monoclinic ZrO2 (P21/c), Mg on Zr's site next to Ta on Zr's site, charge 0, spin 1/2, about C1 symmetry / r2SCAN on HSE06 geometries (remark: this charge is never the stable one) / net spin on all the Mg atoms: 0.00 electrons / net spin on all the O atoms: 1.04 electrons / net spin on all the Ta atoms: 0.00 electrons / net spin on all the Zr atoms: -0.03 electrons
reaction SnCl₃(NCO)(g) + e⁻ → SnCl₃(g) + NCO⁻(g) / CCSD(T)//ωB97X-D3(BJ) (remark: not checked against measurements) / thermochemical threshold energy at 0 K: 0.02 eV
monoclinic HfO2 (P21/c), F on O's site next to Zr on Hf's site, charge 0, spin 1/2, on the O site with 3 Hf at a mean 2.08 Å, about C1 symmetry, nucleus: Hf with 7 O at 2.05 to 2.28 Å, 3.57 Å from the atom with the most spin / DD-PBE0 on HSE06 geometries / net spin on the atom (in its Voronoi cell): 0.011 electrons
one-electron, one-H⁺ reduction of [TiF₂(OH)₂(H₂O)₂] to [TiF₂(OH)(H₂O)₃] in aqueous solution / r2SCAN-D4/SMD//B3LYP-D4 with no outer waters (remark: the same calculation in ωB97M-V/SMD missed its lab check; the method's mean absolute error on like measurements is 0.26 V) / standard reduction potential vs SHE: -0.89 V